## anatase TiO2:Y (2 Y replacing Ti, 1 O vacancy, 8-formula-unit cell), stress-free, lowest-energy arrangement identified
PBEsol results
remark: the same calculation in r2SCAN+rVV10 missed its lab check; the anatase cell is probably only metastable; the anatase cell is partly reconstructed; these methods wrongly put other TiO2 phases below rutile
energy difference ΔE relative to the rutile structure: -87.1 meV per formula unit

## anatase TiO2:Ca (1 Ca replacing Ti, 1 O vacancy, 16-formula-unit cell), stress-free, lowest-energy arrangement identified
HSE06 on r2SCAN+rVV10 geometries results
remark: the same calculation in r2SCAN+rVV10 missed its lab check; the rutile cell can't hold a distortion that may lower it; these methods wrongly put other TiO2 phases below rutile
energy difference ΔE relative to the rutile structure: -118.4 meV per formula unit

## anatase TiO2:Sb,N (2 Sb replacing Ti, 2 N replacing O, 8-formula-unit cell), stress-free, lowest-energy arrangement identified
r2SCAN+rVV10 results
remark: this method missed its lab check; these methods wrongly put other TiO2 phases below rutile
energy difference ΔE relative to the rutile structure: 64.6 meV per formula unit

## brookite TiO2 with 1 Al for Ti and 1 Cl for O in 8 formula units, stress-free, lowest-energy arrangement identified
r2SCAN+rVV10 results
remark: this method missed its lab check; these methods wrongly put other TiO2 phases below rutile; the brookite cell's phonons weren't tested
energy difference ΔE relative to the rutile structure: -20.9 meV per formula unit

## 8-formula-unit cell of α-PbO2-phase TiO2 containing 1 La and 1 Sb in place of Ti atoms, stress-free, lowest-energy arrangement identified
HSE06 on r2SCAN+rVV10 geometries results
remark: the same calculation in r2SCAN+rVV10 missed its lab check; the rutile cell is partly reconstructed; functionals give different forms of the rutile cell; the α-PbO2-type cell is partly reconstructed; these methods wrongly put other TiO2 phases below rutile; the α-PbO2-type cell's phonons weren't tested
energy difference ΔE relative to the rutile structure: -40.8 meV per formula unit

## baddeleyite-type TiO2 with 6 Zr for Ti in 8 formula units, one quasi-random cell, stress-free
HSE06 on r2SCAN+rVV10 geometries results
remark: not checked against measurements; these methods wrongly put other TiO2 phases below rutile; the baddeleyite-type cell's phonons weren't tested
energy difference ΔE relative to the rutile structure: -63.7 meV per formula unit

## Ge-substituted anatase TiO2 (1 Ge on Ti sites per 8 formula units), at zero stress
PBEsol results
remark: the same calculation in r2SCAN+rVV10 missed its lab check; these methods wrongly put other TiO2 phases below rutile
energy difference ΔE relative to the rutile structure: -41.1 meV per formula unit

## α-PbO2-type TiO2 supercell (8 formula units) containing 6 Ge on the Ti sublattice, single SQS, relaxed to zero stress
PBEsol results
remark: the same calculation in r2SCAN+rVV10 missed its lab check; these methods wrongly put other TiO2 phases below rutile; the α-PbO2-type cell's phonons weren't tested
energy difference ΔE relative to the rutile structure: 22.5 meV per formula unit

## Bi/F co-substituted TiO2 (α-PbO2 type, 8 f.u., 1 Bi replacing Ti and 1 F replacing O), stress-free, lowest-energy arrangement identified
HSE06 on r2SCAN+rVV10 geometries results
remark: the same calculation in r2SCAN+rVV10 missed its lab check; the α-PbO2-type cell is partly reconstructed; these methods wrongly put other TiO2 phases below rutile; the α-PbO2-type cell's phonons weren't tested
energy difference ΔE relative to the rutile structure: 10.4 meV per formula unit

## brookite TiO2 with 1 Al for Ti and 1 Ta for Ti in 16 formula units, lowest arrangement found, stress-free
r2SCAN+rVV10 results
remark: this method missed its lab check; these methods wrongly put other TiO2 phases below rutile; the brookite cell's phonons weren't tested
energy difference ΔE relative to the rutile structure: -5.6 meV per formula unit

## α-PbO2-type TiO2 with 2 Zn for Ti and 2 O vacancies in 8 formula units, stress-free, lowest-energy arrangement identified
PBEsol results
remark: the same calculation in r2SCAN+rVV10 missed its lab check; the rutile cell is probably only metastable; the α-PbO2-type cell is probably only metastable; the α-PbO2-type cell is partly reconstructed; these methods wrongly put other TiO2 phases below rutile; the α-PbO2-type cell's phonons weren't tested
energy difference ΔE relative to the rutile structure: -122.1 meV per formula unit

## anatase-type TiO2 with Ti-site co-doping by 1 Y and 1 Ta per 8 formula units, stress-free, lowest-energy arrangement identified
HSE06 on r2SCAN+rVV10 geometries results
remark: the same calculation in r2SCAN+rVV10 missed its lab check; these methods wrongly put other TiO2 phases below rutile
energy difference ΔE relative to the rutile structure: -100.0 meV per formula unit